First-principles data

sX-LDA run on I₆KPb₂Rb in R3, neutral K interstitial, cell size N_atoms = 30 (remark: doubtful) finished: net μ_spin per cell = 0.000 Bohr magnetons, largest local magnetic moment (spin contribution) = 0.000 Bohr magnetons
DFT (r2SCAN) run on LaLuP₅Y₃ in Cm finished: volume = 23.6 Å^3/atom
DFT-PBEsol run on BiLaO₂Se(010) surface in P2₁/m, slab thickness = 4.1 Å finished: conduction band minimum below the vacuum level = 2.27 eV
DFT-PBEsol run on Bi2Sb4S4Te5, Sn substituting for Bi (next to 2 S and 4 Te) in a sheet, 1 in 4 finished: lattice constant a = 4.130 Å, unit-cell parameter b = 10.84 Å, out-of-plane distance between the outermost atoms = 7.281 Å, mean distance between the dopant and its 6 nearest neighbours = 3.015 Å, per-atom area change ΔA/A0 = -0.097 %
PET-OMat-S (machine-learned potential) run on Hf₅Si₃ in P6₃/mcm, Co-for-Si substitution, sublattice concentration 1/12 finished: ΔE_sub = 1.41 eV
hybrid DFT (HSE06) run on In₃Ni₅ in Cmmm finished: theoretical Eg = 0.00 eV
r2SCAN+D3(BJ) run on Cu₂O₇V₂(010) surface in Fdd2, slab thickness = 10.2 Å (remark: not the ground state) finished: net magnetic moment μ = 0.18 μB/atom
hybrid DFT (HSE06) run on N₂Zr₃(112̄0) surface in R3m, slab thickness = 4.8 Å finished: work function Φ = 3.17 eV
DFT (LDA) run on Mo₅Pt₄(110) surface in I4/mmm, slab thickness = 11.8 Å finished: near-Fermi-level density of states (DOS, window half-width ≈ 0.2 eV) = 1.059 states/eV per atom
PBEsol+D3(BJ) run on AlAs₃BGa in Pm finished: theoretical Eg = 0.47 eV
MS0 run on MgO₆Sn₄Zn in Cm finished: electron effective mass = 0.52 m0
hybrid DFT (HSE06) run on SrRhGa in P4/nmm (remark: doubtful: it includes the strain energy of another functional's geometry) finished: enthalpy of formation = -0.76 eV/atom
DFT (r2SCAN) run on GaO₄Ta(110) surface in C2/m, slab thickness = 7.2 Å finished: conduction band minimum below the vacuum level = 3.14 eV
DFT-PBEsol run on AuGaSc(112̄0) surface in P6₃/mmc, slab thickness = 4.4 Å finished: work function Φ = 4.32 eV
WC run on CoFe₅ in P3̄m1, Zn-for-Fe substitution (site 2 of 5), x_Zn = 10% finished: degree of spin polarisation around EF = -31.81 %, net μ_spin per cell = 25.01 Bohr magnetons, largest local magnetic moment (spin contribution) = 2.478 Bohr magnetons
DFT-PBEsol run on InSbSe₃, neutral Sb-on-In antisite defect in a sheet, cell size N_atoms = 35 (remark: doubtful) finished: conduction band minimum below the vacuum level = 4.58 eV
DD-RSH-CAM run on Cl₄Cs₂Mn in C2/m finished: theoretical largest spacing between adjacent energy levels near the Fermi level = 7.534 eV, theoretical energy gap between occupied and unoccupied states = 7.534 eV, largest local magnetic moment (spin contribution) = 4.665 Bohr magnetons; vs expt.: Cl4Cs2Mn (α (low-temperature, K2NiF4 type), I4/mmm): ordered moment 4.9 μB (for Mn, 4.2 K, neutron diffraction)
SCAN run on GaAlPSb in Pm, neutral P vacancy (site 2 of 3), 24-atom cell, from the pure elements (remark: doubtful: it includes the strain energy of another functional's geometry) finished: ΔEf = 3.78 eV
DFT-PBEsol run on NiRh₄Sb₃Sr₂ in P4̄m2, neutral vacancy on the Sr sublattice, cell size N_atoms = 30 (remark: doubtful) finished: net μ_spin per cell = 1.767 Bohr magnetons
hybrid DFT (HSE06) run on beta-MgMoO₄ in C2/m (remark: doubtful: it includes the strain energy of another functional's geometry) finished: enthalpy of formation = -2.31 eV/atom; vs expt.: formation enthalpy -329.9 kcal/mol, or -2.384 eV/atom (298 K)
DFT (LDA) run on AgInGeS4 in I-4, Se substituting for S, 1 in 20 (remark: doubtful: it includes the strain energy of another functional's geometry) finished: ΔE_sub = 0.36 eV
TASK run on ZnCdTaN3 in C2/m (remark: doubtful) finished: electron effective mass = 0.91 m0
HSE12 run on In₂SSe(110) surface in Pmn2₁, slab thickness = 11.4 Å finished: ionization energy = 6.16 eV
BEEF-vdW run on Hg₂ORb₄ in C2/m finished: near-Fermi-level density of states (DOS, window half-width ≈ 0.2 eV) = 0.380 states/eV per atom
HSEsol run on CaPt7Bi2P2 in I4/mmm, neutral P vacancy, 24-atom cell finished: near-Fermi-level density of states (DOS, window half-width ≈ 0.4 eV) = 0.327 states/eV per atom
DFT (r2SCAN) run on MgRh4NiIn2 in P4/mmm, neutral Ni vacancy, 32-atom cell finished: near-Fermi-level density of states (DOS, window half-width ≈ 0.4 eV) = 0.539 states/eV per atom, degree of spin polarisation around EF = -22.40 %, net μ_spin per cell = 6.668 Bohr magnetons, largest local magnetic moment (spin contribution) = 1.168 Bohr magnetons
r2SCAN+D3(BJ) run on BInSb₂ in P3m1 finished: theoretical Eg = 0.00 eV
hybrid DFT (HSE06) run on Pb₄SSe₃ in P4/mmm, As-for-Se substitution (site 2 of 2), sublattice concentration 1/12 (remark: doubtful) finished: net μ_spin per cell = 0.239 Bohr magnetons, largest local magnetic moment (spin contribution) = 0.049 Bohr magnetons
hybrid DFT (HSE06) run on GeS, 2D sheet (remark: doubtful) finished: ionization energy = 7.06 eV
DFT-PBEsol run on AlAuC₂V₄(112̄0) surface in P6̄m2, slab thickness = 5.8 Å finished: theoretical Eg = 0.00 eV
DFT-PBEsol run on AlBi₂FeO₆ in R3̄, neutral Fe-on-Bi antisite defect, cell size N_atoms = 40 (remark: not the ground state) finished: net μ_spin per cell = 25 Bohr magnetons, largest local magnetic moment (spin contribution) = 3.874 Bohr magnetons
r2SCAN+SOC run on Cu₄Mg₅Pd in P4/mmm (remark: doubtful: it includes the strain energy of another functional's geometry) finished: enthalpy of formation = -0.19 eV/atom